First-principles data

1. low-density amorphous InGaZnO4 (5.53 g/cm³), O atom (of a hydroxyl; neighbours Zn at 2.09 Å (which has 4 O), Ga at 2.11 Å (5 O), In at 2.15 Å (5 O); H at 0.993 Å; 0.99 Å from the defect) at interstitial H (charge +1; as a hydroxyl; nearest metals Zn at 2.5 Å, In at 2.6 Å, Zn at 2.6 Å, Ga at 2.7 Å and Zn at 2.9 Å): r²SCAN (remark: not checked against measurements; a learned potential made the glass; the structure isn't a minimum in HSE06; includes a lasting rearrangement of the glass; without the cell's charged background, about 0.2 eV higher per unit of positive charge; with the core hole its sign may differ) initial-state O 1s core-level binding energy shift relative to the O average in the defect-free film 0.96 eV, O 1s binding energy shift in the initial-state approximation, relative to the same atom without the defect 1.11 eV
2. amorphous In-Ga-Zn oxide (In:Ga:Zn = 2:2:1), O atom (bonded to 1 In and 2 Ga; 3.00 Å from the defect) at interstitial H (charge -1; as H on metal; nearest metals In at 1.9 Å, In at 2.0 Å, Ga at 2.8 Å, Ga at 3.0 Å and In at 3.3 Å): r²SCAN (remark: not checked against measurements; a learned potential made the glass; usually not the lowest form at this charge; without the cell's charged background, about 0.2 eV higher per unit of positive charge; with the core hole its sign may differ) initial-state O 1s core-level binding energy shift relative to the O average in the defect-free film 0.05 eV, O 1s binding energy shift in the initial-state approximation, relative to the same atom without the defect -0.09 eV